Calculated properties

crystal; symmetry; system; functional; remark; result
polar orthorhombic Hf0.5Zr0.5O2 (space group 29) with cation-site Sr at 3.12% and compensating O vacancies on 1.56% of the O sublattice; -; (001) film at 0% biaxial strain, one quasi-random Zr16Hf15SrO63 cell; r2SCAN+rVV10; -; mean Sr bond length 2.440 Å
atomic F on Pt(111); -; -; rev-vdW-DF2; -; d(F_ads–Pt_surf), shortest 1.97 Å
(111) surface of copper, initially bare, with 1.5 iodine atoms added per square nanometer; -; recoil ejection of I from the surface, kick along the outward normal to the I atom, which has 3 I-Cu bonds to the surface and is outermost, 0.66 nm² cell at 0 K; r²SCAN; this method missed its lab check on differences between elements' cohesive energies; ΔE for removal of neutral I to infinity (all atoms frozen) 2.89 eV
SiC (polytype 3C, space group F-43m, dopant Mg, Si-site dopant occupancy 3.12%, concentration 1.5×10²¹ cm⁻³); -; periodic array of neutral dopants, at the undoped r2SCAN lattice, no spin-orbit coupling; TASK on r2SCAN geometries; "not checked against measurements; its carriers are neither clearly free nor bound; the valence band edge is ill-defined"; "calculated mean energy of the lowest minority-spin impurity band in the gap above the valence band edge 0.08 eV; calculated minimum energy of the lowest spin-minority impurity band in the band gap, measured from the valence band maximum -0.11 eV; calculated upper edge of the lowest minority-spin in-gap impurity band above the VBM 0.58 eV; electron occupation of the lowest spin-down (minority) impurity band in the gap 93 %; Mg site-projected fraction of the lowest minority-channel impurity band in the gap 5 %; neighbor-atom character around Mg of the lowest in-gap impurity band in the minority-spin channel 47 %"
near-interface Ga vacancy in a pseudomorphic Al0.5Ga0.5N/GaN(0001) heterostructure; -; 3.5 Å into the Al0.5Ga0.5N from interface 2, the N face, (000-1), of GaN against Al0.5Ga0.5N, at a site bonded to 4 N; r²SCAN; "one site in one model; one charge is only metastable; the defect moves or rebonds away from this site; the same calculation in HSE06 missed its lab check"; "(+4/+3) charge transition level above the VBM of GaN -0.64 eV; (+3/0) charge transition level above the VBM of GaN -0.23 eV"
bond-cleaving attack of HF, accompanied by HCl, on the Si–N bond of the Si3N4 cluster model Si(NHSiH3)(OH)2-NHSiH3 in water; -; 3 further explicit waters, etchant at 1 mol/L, its parts already together, associative path; ωB97M-V/SMD//B3LYP-D4; this method missed its lab check; "free energy of the pre-reaction complex with respect to the isolated reactants at 25 °C -0.8 kJ mol⁻¹; Gibbs free energy of the first transition state (Si-F bond formation and 3 H transfers) relative to the separated reactants at 25 °C 22.0 kJ mol⁻¹; Gibbs energy of the addition intermediate at 25 °C measured from the isolated reactants -23.3 kJ mol⁻¹; relative free energy of TS2 at 25 °C (Si-N cleavage, separated reactants taken as zero) -12.9 kJ mol⁻¹; ΔG_PC relative to isolated reactants (T = 25 °C) -71.7 kJ mol⁻¹"
substitutional S on Al sites at the RuAl(110)/O-terminated α-quartz SiO2(0001) coincidence interface; -; one solute atom per 1.26 nm², matched at 10:6 surface cells, rotated by 0°, SiO2 strained by 1.1% and -1%; r²SCAN; "this method missed its lab check; an idealized interface, with no sites tried inside the SiO2; the partner has distorted; may not be fully relaxed; the host has moments that may be an artifact; the interface was relaxed in a higher electronic state; the conductor would break within itself first; the fracture surfaces are metastable; the bare oxygen-rich face may have a lower form"; "Rice-Wang ΔW_sep per solute, solute retained on the cleaved RuAl surface (< 0 embrittling) -0.99 eV; change in work of separation per unit area, solute on the RuAl fracture surface -0.13 J/m²"
Ge-site-doped SiGe (F-43m) with 7.3×10²⁰ V atoms per cm³ (3.12% of that sublattice); -; ordered alloy, periodic array of neutral dopants, at the undoped r2SCAN lattice, no spin-orbit coupling; HSE06 on r2SCAN geometries; not checked against measurements; rms hole–impurity matrix element times supercell volume at momentum transfer 0.57 Å⁻¹, 0.34 eV from the band edge 77 eV Å³
a-GaZnO (Ga:Zn = 1:2); -; "O atom (bonded to 4 Zn; to 3 Zn without the defect; 3.28 Å from the defect) at interstitial H (charge +1; as a hydroxyl; nearest metals Ga at 2.5 Å, Zn at 2.5 Å, Zn at 2.8 Å, Ga at 3.0 Å and Zn at 3.3 Å)"; r²SCAN; "such values missed their lab check; a learned potential made the glass; includes a lasting rearrangement of the glass"; "nuclear quadrupole coupling constant C_Q of ¹⁷O 2.34 MHz; electric-field-gradient (EFG) asymmetry η 0.37"
H–H bond breaking (H2* → 2 H*) on Ru(10-15) at an acac precoverage of 2.4 per nm²; -; 1.69 nm² cell, acac: acetylacetonate; RPBE//rev-vdW-DF2; "the clean surface's cell may differ in width; the top lies below the separated reactants or products"; coverage-induced shift of the transition-state energy from its clean-surface value, both relative to the gas phase 0.09 eV
ScF3(100) at its fivefold site; -; "ligand transfer F* + BCl3 → Cl* + BFCl2, which hands Cl to a top Sc atom (originally bonded to 5 F; already with 1 Cl in place of as many F), 1.62 nm² cell"; r2SCAN+rVV10; "not checked against measurements; other bonds change too; the product has a lower form"; "overall reaction energy, separated reactants to separated products 0.06 eV; product desorption energy 0.73 eV"
reaction Zr(CH3NCH2)* → Zr* + CH3NCH2* on Al-terminated D023-ZrAl3(110); -; -; RPBE//rev-vdW-DF2; -; E_a from the adsorbed reactant 1.11 eV
monoclinic zirconia; -; Ga-for-Zr substitution, charge 0, spin 1/2, about C1 symmetry, nucleus: O with 1 Ga at 1.91 Å and 2 Zr at 2.03 to 2.15 Å, 2.74 Å from the atom with the most spin; r2SCAN on HSE06 geometries; a lower, rearranged state exists; "C_Q(¹⁷O) -2.05 MHz; N↑ − N↓ in the atom's Voronoi cell 0.031 electrons"
bare MgO(100); -; etch step COF2(g) → COF (on 1 Mg and 1 O) + F (on 2 Mg), with the surface's Mg-O parted (COF2 breaking its C-F bond), 1.41 nm² cell; r2SCAN+rVV10; "the saddle covers only a later part of the step; the saddle may be that of another motion"; vibrational zero-point correction to the saddle-point energy relative to the infinitely separated reactants 0.03 eV
gaseous ReCl4; -; name: rhenium tetrachloride; binary-encounter-Bethe (BEB) theory on G0W0 levels//ωB97X-D3(BJ); not checked against measurements; "electron-impact TICS at 70 eV 18.9 Å²; electron-impact TICS at 100 eV 18.1 Å²; electron-impact TICS at 200 eV 14.0 Å²; electron-impact TICS at 500 eV 8.08 Å²; electron-impact TICS at 1000 eV 4.86 Å²"
a-GaZnO (Ga:Zn = 1:5); -; "Zn atom (with a share of the trapped electrons; neighbours O at 1.92 and 2.05 Å; nearest metal Zn at 2.41 Å; 1.84 Å from the defect) at an O vacancy holding one H (charge -1; as H on metal; the missing O was bonded to 4 Zn; nearest metals Zn at 1.6 Å, Zn at 1.8 Å, Zn at 1.8 Å, Zn at 2.5 Å and Zn at 3.4 Å)"; LAK on r2SCAN geometries; "such values missed their lab check; a learned potential made the glass; metals trap two of the electrons, and in HSE06 such forms are almost never as stable as charge +1"; "⁶⁷Zn NQCC (C_Q) 40.5 MHz; electric-field-gradient (EFG) asymmetry η 0.61"
rutile TiO2; P42/mnm; Ga on Ti's site next to a vacancy of O, charge +2, spin 1/2, about C1 symmetry, nucleus: O with 2 Ti at 1.91 to 2.00 Å and 1 Ga at 1.96 Å, 2.67 Å from the atom with the most spin; HSE; -; "isotropic ¹⁷O HFCC -4.11 MHz; uniaxial hyperfine constant b of the oxygen-17 nucleus (A∥ = a + 2b) -4.31 MHz; C_Q(¹⁷O) -3.27 MHz; EFG asymmetry (V_xx − V_yy)/V_zz 0.61; N↑ − N↓ in the atom's Voronoi cell 0.022 electrons; s-projected spin magnetization within the atom's PAW sphere 0.001 electrons"
theta-alumina; -; F-for-O substitution paired with a Mg-for-Al substitution, in its lowest form at each charge; HSE; not checked against measurements; "lowest principal value of the defect elastic dipole, q = -2, Fermi energy at the valence-band maximum (expansion positive) 7.8 eV; intermediate principal value of the force dipole tensor (elastic dipole, positive for dilation of the crystal) in the -2 charge state, E_F at the valence band top 13.5 eV; P_max(q = -2, E_F = E_VBM), largest eigenvalue of the elastic dipole tensor (positive = expansion) 19.2 eV"
amorphous In-Ga-Zn-O (In:Ga:Zn = 3:1:1); -; "Zn atom (bonded to 4 O; 3.79 Å from the defect) at an O vacancy with one H 2.2 Å away (charge -1; as H on metal; the missing O was bonded to 2 In and 1 Zn; the metals nearest to the vacant site are In at 1.6 Å, Zn at 1.7 Å, In at 2.4 Å, Ga at 3.3 Å and In at 3.5 Å)"; r²SCAN; "not checked against measurements; a learned potential made the glass; it may ionize in a larger cell; metals trap two of the electrons, and in HSE06 such forms are almost never as stable as charge +1; without the cell's charged background, about 0.2 eV higher per unit of positive charge; with the core hole its sign may differ"; "initial-state contribution to the Zn 1s binding energy shift from the average over Zn atoms in the defect-free film -0.03 eV; Zn 1s binding energy shift without final-state effects, relative to the same atom in the absence of the defect 0.07 eV"
cubic yttrium oxide; Ia-3; Ge-for-Y substitution paired with a N-for-O substitution, charge 0, on the Y site with 6 O at 2.25 to 2.33 Å, atom: Y with 5 O at 2.17 to 2.41 Å and 1 N at 2.44 Å, 2.4 Å from the defect; HSE06 ΔSCF on r2SCAN geometries; such values missed their lab check, which had only other elements; "Y 3d BE shift referenced to the same crystallographic site in the pristine host -0.34 eV; Y 3d XPS chemical shift vs. the mean of all yttrium sites in the defect-free crystal -0.37 eV"
aqueous cleavage of the Al-O bond of [Al(OH)3-OSi(OH)3]⁻ (a cluster model of a silicate of Al) by water; -; 3 further explicit waters, in pure water, hydrolysis; ωB97M-V/SMD//B3LYP-D4; "this method missed its lab check; includes the metal's uptake of water; the metal may hold too few waters; forms with a further bridge, which can be much lower, were left out"; transition-state Gibbs energy with respect to the separated reactants (Al–O scission, 25 °C) 55.0 kJ mol⁻¹
fluorine-terminated silicon (111) with one Si-F bond per top-layer atom; -; "etch step (*Si)2SiF2 + Br2(g) → (*Si)SiBrF2 + *SiBr (Br2 breaking the Si-Si back bond; once the site has reacted with 1 F2), 1.15 nm² cell"; transition-state theory on RPBE//r2SCAN+rVV10; "r2SCAN+rVV10 missed its lab check on barriers; a lower path may exist; an adsorbed atom starts beneath the surface"; "log10 reaction rate (s⁻¹ per free site, from gas, 1 Torr, 25 °C) -17.7; log10 reaction rate (s⁻¹ per free site, from gas, 1 Torr, 250 °C) -9.2; log10 reaction rate (s⁻¹ per free site, from gas, 1 Torr, 600 °C) -4.5"
a-InGaO (In:Ga = 1:1); -; "O atom (bonded to 2 In and 1 Ga; 3.05 Å from the defect) at interstitial H (charge +1; as a hydroxyl; nearest metals Ga at 2.3 Å, Ga at 2.5 Å, In at 2.7 Å, In at 2.8 Å and Ga at 3.3 Å)"; HSE06 on r2SCAN geometries; "such values missed their lab check; a learned potential made the glass; includes a lasting rearrangement of the glass"; nuclear quadrupole coupling constant C_Q of ¹⁷O 5.76 MHz
clean (10-10) surface of GaN; -; O atom (bonded to N, and to Ga of the surface) of intact adsorbed N2O, coverage 1.01 per nm²; r2SCAN+rVV10; -; "r(O-N) 1.36 Å; O–Ga bond length to the surface 1.87 Å; height relative to the topmost heavy atom of the surface before adsorption 1.8 Å"